Compound; System; Method; Remark; Result
wurtzite-structure ZnO containing 25 at.% sodium and 25 at.% indium relative to total cations; stress-free, one quasi-random Zn24Na12In12O48 cell, single domain; r2SCAN+rVV10; functionals disagree widely; "piezoelectric tensor component e33 at fixed internal coordinates -0.26 C/m2; ionic contribution to the piezoelectric coefficient e33 2.74 C/m2"
wurtzite-structure GaN containing 4.17 at.% beryllium and 4.17 at.% germanium relative to total cations; stress-free, one quasi-random Ga44Be2Ge2N48 cell, single domain; r2SCAN+rVV10; -; "piezoelectric tensor component e33 at fixed internal coordinates -0.86 C/m2; ionic contribution to the piezoelectric coefficient e33 1.60 C/m2; elastic constant C33 without internal-strain relaxation 470 GPa"
polar orthorhombic (Pca21) Hf0.5Zr0.5O2 with K on 6.25% of the cation sites and compensating vacancies on 4.69% of the O sites; stress-free, one quasi-random Hf15Zr15K2O61 cell, single domain, axis 1 the long one and 3 along the polarization as counted from fluorite; r2SCAN+rVV10; a more distorted form of the stress-free polar phase is lower; "piezoelectric tensor component e33 at fixed internal coordinates 0.51 C/m2; ionic contribution to the piezoelectric coefficient e33 -1.70 C/m2; elastic constant C33 without internal-strain relaxation 399 GPa"